With r2SCAN meta-GGA, we obtain for non-crystalline In-Ga-Zn oxide with In, Ga and Zn in a 1:1:4 molar ratio (remark: a learned potential made the glass) an average coordination number of oxygen of 3.71.